Calculated properties

The non-dissociated basal ⟨a⟩ screw dislocation in aluminium nitride (P6_3mc) (Burgers vector 1/3⟨11-20⟩, line along ⟨11-20⟩, core structure: shuffle set, in the middle of a six-membered ring, dipole array with cores 15 Å apart) was studied in HSE06 on r2SCAN geometries (remark: this method missed its lab check), where its highest filled level above the bulk valence band (with a bulk gap of 5.59 eV) equals 0.27 eV and its lowest empty level above the bulk valence band (with a bulk gap of 5.59 eV) equals 5.28 eV.
Within ωB97M-V/SMD//B3LYP-D4, the breaking of the Si-Ge bond in a cluster model of SiGe, SiH2(OH)-GeH3, on reaction with HF2⁻ in the aqueous phase (extra explicit waters: 3, etchant: 1 M, mechanism: associative) (remark: this method missed its lab check) is found to have a Gibbs energy of the reactant complex relative to the separated reactants (25 °C) of 19.0 kJ/mol, a Gibbs energy of the first transition state relative to the separated reactants (Si-F forms and 2 H transfers, 25 °C) of 50.2 kJ/mol, a Gibbs energy of the first intermediate relative to the separated reactants (adduct, 25 °C) of 29.1 kJ/mol, a Gibbs energy of the second transition state relative to the separated reactants (Si-Ge breaks, 25 °C) of 43.0 kJ/mol, a Gibbs energy of the second intermediate relative to the separated reactants (with the bond broken and a new group on the center, 25 °C) of 26.4 kJ/mol and a Gibbs energy of the third transition state relative to the separated reactants (H transfer, 25 °C) of 42.8 kJ/mol.
Within scalar-relativistic LDA, a free pair of neutral barium and osmium atoms (lowest-energy state found, with respect to the isolated atoms) (remark: not checked against measurements; lacks spin-orbit coupling, which matters here) is found to have an interaction energy (1.2 Å apart) of 122.4 eV, an interaction energy (1.3 Å apart) of 75.17 eV, an interaction energy (1.4 Å apart) of 45.27 eV, an interaction energy (1.5 Å apart) of 26.20 eV, an interaction energy (1.6 Å apart) of 14.05 eV and an interaction energy (1.8 Å apart) of 1.760 eV.
Within r²SCAN, Al on Hf's site in a stack of monoclinic HfO2(010) between TiN(001) electrodes (3.3 Å from the electrode's outer plane at interface 1, in the monoclinic HfO2, at a site bonded to 7 O, 9.4×10¹³ per cm²) (remark: one site in one model; not checked against measurements) is found to have a formation energy at the electrode's Fermi level (against fcc Al and hcp Hf) of 1.29 eV.
the reaction H2O2* → 2 OH* on Ni(111) was studied in r2SCAN+rVV10//rev-vdW-DF2 (remark: the same calculation in rev-vdW-DF2 missed its lab check; the saddle is mainly another motion than the bond's breaking), where its activation barrier from the adsorbed reactant equals 0.05 eV and its energy of the transition state relative to the gas-phase reactant equals -0.67 eV.
Within scalar-relativistic r2SCAN, a free pair of neutral niobium and mercury atoms (lowest-energy spin-unrestricted solution found) is found to have a net number of unpaired spins (0.35 Å apart) of 1, a net number of unpaired spins (0.45 Å apart) of 3, a net number of unpaired spins (0.5 Å apart) of 3, a net number of unpaired spins (0.6 Å apart) of 3, a net number of unpaired spins (0.7 Å apart) of 3 and a net number of unpaired spins (0.8 Å apart) of 3.
A Si atom (in ClH2Si; bonded to 2 H and Cl, and to 3 Cu of the surface) of the adsorbed product of the step SiH2Cl2 → SiH2Cl* + Cl* on bare Cu(111) (coverage 1.14 per nm²) was studied in RPBE ΔSCF on r2SCAN+rVV10 geometries (remark: not checked against measurements; the product may have lower forms), where its core-level Si 2p3/2 binding-energy shift (relative to Si bonded to 2 H and 2 Cl in gaseous SiH2Cl2, after adding the adsorbate-free surface's work function) equals -3.81 eV.
A vanadium dopant on a tungsten site in 2H-tungsten(IV) selenide was studied in DD-RSH-CAM (remark: not converged with the cell's size; this method missed its lab check on levels), where its zero phonon line (electron capture at charge 0) equals 1.15 eV, its relaxation energy (electron capture at charge 0) equals 0.01 eV, its emission peak if radiative (electron capture at charge 0) equals 1.14 eV and its emission width at 300 K (electron capture at charge 0) equals 0.05 eV.
Within B2GP-PLYP-D3(BJ)//ωB97X-D3(BJ), the reaction TiOI(g) → TiO(g) + I(g) (remark: not checked against measurements) is found to have a bond dissociation energy at 0 K of 3.33 eV.
Within r2SCAN ΔSCF on HSE06 geometries, an O atom (bonded to 3 Hf at 1.94 to 2.09 Å; 5.5 Å into the amorphous HfO2 from the interface) in a stack of In-terminated InAs(001)/HfO2 heterostructure (remark: atoms' shifts narrowly missed their lab check; one small model of the interface) is found to have a core-level O 1s binding-energy shift (relative to the mean line inside the amorphous HfO2) of -0.11 eV.
interstitially incorporated B in amorphous Ti42C17N41 (geometry-optimized from the largest cavities, site average) was studied in PBEsol on r2SCAN geometries (remark: not checked against measurements; a learned potential made the glass), where its solution energy (against bulk B) equals -0.39 eV.
a single Ag adatom on the Mo(110) surface was studied in RPBE (remark: the same calculation in r2SCAN+rVV10 missed its lab check on barriers), where its hopping diffusion barrier in the easiest direction equals 0.136 eV.
Within HSE06 on r2SCAN geometries, a Zn atom (bonded to 5 O at 2.00 to 2.33 Å) in non-crystalline In-Zn oxide of metal composition In:Zn = 1:2 (quenched structure 1, no defects) (remark: such values missed their lab check; a learned potential made the glass) is found to have a quadrupole coupling C_Q of ⁶⁷Zn of 22.2 MHz.
Within r²SCAN, polar orthorhombic (Pca21) ZrO2 with Sr on 3.12% of the cation sites and compensating vacancies on 1.56% of the O sites (clamped to the polar phase's (001) plane at +1% biaxial strain, in its own lowest orientation, one quasi-random Zr31SrO63 cell) (remark: not checked against measurements) is found to have a shortest edge of the pseudocubic cell of 5.057 Å, a middle edge of the pseudocubic cell of 5.128 Å and a longest edge of the pseudocubic cell of 5.350 Å.
A gold–vacancy defect pair (Au_Co–V_Co) in fluorite-type cobalt disilicide (minimum-energy geometry along the jump path) was studied in PBEsol (remark: not checked against measurements), where its lowest principal value of the elastic dipole (positive if it expands the crystal) equals 6.5 eV, its middle principal value of the elastic dipole (positive if it expands the crystal) equals 8.8 eV and its highest principal value of the elastic dipole (positive if it expands the crystal) equals 9.0 eV.
An O atom (bonded to 3 In and 1 Ga; 2.78 Å from the defect) at an O vacancy (charge 0; the missing O was bonded to 3 In and 1 Ga; nearest metals Ga at 1.7 Å, In at 2.0 Å, In at 2.5 Å, In at 2.7 Å and In at 3.2 Å) in non-crystalline In-Ga oxide of metal composition In:Ga = 1:1 was studied in LAK on r2SCAN geometries (remark: such values missed their lab check; a learned potential made the glass; it may ionize in a larger cell), where its quadrupole coupling C_Q of ¹⁷O equals -1.32 MHz.
Within RPBE, an ordered alloy with Cd on 1 of 8 Ga sites in GaN (P63mc) (wurtzite structure, neutral Ga7CdN8 cell of symmetry P3m1, in shear on (10-10) along [-12-10], other stresses relaxed) (remark: not checked against measurements; earlier instabilities weren't tested) is found to have an ideal shear strength (first peak of the true stress) of 14.3 GPa, an engineering shear strain at the peak stress of 25.8 % and a change in the ideal shear strength from the pure host's of -22.9 %.
a free pair of neutral zinc and iridium atoms (screened-to-unscreened ratio of the internuclear potential, for the lowest state found) was studied in scalar-relativistic r2SCAN (remark: not checked against measurements), where its screening function (0.35 Å apart) equals 0.0847, its screening function (0.4 Å apart) equals 0.0656, its screening function (0.45 Å apart) equals 0.0519, its screening function (0.5 Å apart) equals 0.0415, its screening function (0.6 Å apart) equals 0.0262 and its screening function (0.7 Å apart) equals 0.0166.
Within rev-vdW-DF2, an adlayer of RhCp on Si-terminated MnP-type RhSi(011) (axes b < a < c) (surface cell area 1.58 nm²) (remark: the surface itself rearranges) is found to have a work function (4.4 per nm²) of 4.12 eV and a mean Bader charge per adsorbate (4.4 per nm²) of -0.42 e.
Mg-Si co-doped h-BN-like AlN (12.5% Mg, 12.5% Si of cation sites), constrained to be planar (zero stress, one Al36Mg6Si6N48 special quasirandom structure (SQS)) was studied in r2SCAN+rVV10, where its volume per cation site equals 19.52 Å³ and its c/a ratio equals 1.253.
Within r²SCAN, a Zn atom (bonded to 4 O; 3.09 Å from the defect) at an O vacancy holding one H (charge -1; as H on metal; the missing O was bonded to 1 In, 1 Ga and 1 Zn; nearest metals Ga at 1.6 Å, In at 2.2 Å, Zn at 2.9 Å, In at 3.3 Å and In at 3.5 Å) in amorphous In-Ga-Zn-O (In:Ga:Zn = 5:1:6) (remark: such values missed their lab check; a learned potential made the glass; it may ionize in a larger cell; metals trap two of the electrons, and in HSE06 such forms are almost never as stable as charge +1) is found to have a quadrupole coupling C_Q of ⁶⁷Zn of -17.4 MHz and a field-gradient asymmetry η of 0.43.
Within HSE06 ΔSCF on r2SCAN geometries, an In atom (with a share of the trapped electrons; neighbours O at 2.13, 2.14, 2.14 and 2.21 Å; nearest metal Zn at 2.66 Å; 2.18 Å from the defect) at an O vacancy (charge 0; the missing O was bonded to 1 In and 3 Zn; nearest metals Zn at 1.6 Å, Zn at 1.7 Å, In at 2.2 Å, Zn at 2.6 Å and Zn at 3.1 Å) in non-crystalline In-Zn oxide of metal composition In:Zn = 1:5 (remark: not checked against measurements; a learned potential made the glass) is found to have a core-level In 3d binding-energy shift (relative to its element's mean in the defect-free film) of -0.35 eV.
gaseous VOF2 (name: difluorooxovanadium) was studied in ωB97M-V without VV10//ωB97X-D3(BJ), where its dipole moment equals 0.40 D.
the reaction Pt(PF3)4(g) + e⁻ → Pt(PF3)3⁺(g) + PF3(g) + 2e⁻ was studied in B2GP-PLYP-D3(BJ)//ωB97X-D3(BJ) (remark: not checked against measurements), where its thermochemical threshold energy at 0 K equals 9.88 eV.
Within rev-vdW-DF2//r2SCAN+rVV10, the reaction Ru(EtCp)(dmpd) → Ru(EtCp)* + dmpd* (Ru(EtCp)(dmpd) = (2,4-dimethylpentadienyl)(ethylcyclopentadienyl)ruthenium) on amorphous Ta2O5 with 4.7 OH per nm² (1.27 nm² cell) (remark: not checked against measurements; one patch of a glass that a learned potential made; the slab has a lower form) is found to have a reaction energy (from the separated reactants to the adsorbed products) of 1.66 eV.
Within RPBE + transition-state theory with r2SCAN vibrations, interstitial Si in LuSi (Cmcm) (remark: the same calculation in r2SCAN missed its lab check on diffusion in compounds) is found to have a log10 of the defect's own diffusion coefficient in cm²/s at 300 °C (along b) of -12.7.
Within LAK on r2SCAN geometries, a Zn atom (bonded to 4 O at 1.94 to 1.98 Å) in amorphous In-Ga-Zn-O (In:Ga:Zn = 5:1:3) (quenched structure 4, no defects) (remark: such values missed their lab check; a learned potential made the glass) is found to have a quadrupole coupling C_Q of ⁶⁷Zn of 17.0 MHz.
loss of one H atom from adsorbed CH3CH2CH3 to the surface, forming CH3CH2CH2* and H*, on Si-terminated WSi2(112) in the tetragonal phase was studied in r2SCAN+rVV10//rev-vdW-DF2 (remark: not checked against measurements), where its reaction energy (each species adsorbed separately) equals -1.05 eV.
Within optB88-vdW//rev-vdW-DF2, Ta(CH3)3Cl2* + SiI3* → Ta(CH3)3Cl* + SiClI3* on TaSi2(10-12) (Si termination) (remark: this method puts whole depositions too far uphill) is found to have a reaction energy (each species adsorbed separately) of 1.21 eV.
Within B2GP-PLYP-D3(BJ)//ωB97X-D3(BJ), the loss of CH2F from CH2FCHF2 to give CHF2 in the gas phase (parent molecule: 1,1,2-trifluoroethane) (remark: not checked against measurements) is found to have a bond dissociation energy at 0 K of 3.88 eV.
Within PBEsol ΔSCF on r2SCAN geometries, a hydrogen–hydrogen defect pair (H_i–H_i) in hafnium(IV) silicate (I4_1/amd) (charge -2, atom: Si with 2 H at 1.57 Å and 4 O at 1.73 to 1.76 Å, 1.6 Å from the defect) (remark: such values missed their lab check; the frozen core may make Si's shifts 10 to 20% too large) is found to have a core-level Si 2p binding-energy shift (relative to the perfect crystal) of -1.64 eV.
Within transition-state theory on rev-vdW-DF2//r2SCAN+rVV10, H2 adsorbed on amorphous SiO2 with 4.1 OH per nm², carrying the product of O-H* + Ru(tmm)(CO)3 → O-Ru(CO)3(tmm·H)* (1.45 nm² cell, gas at 10 Pa) (remark: not checked against measurements; one patch of a glass that a learned potential made; the slab has a lower form) is found to have a log10 of the equilibrium fractional coverage by the intact molecule, ignoring reactions (250 °C) of -8.2.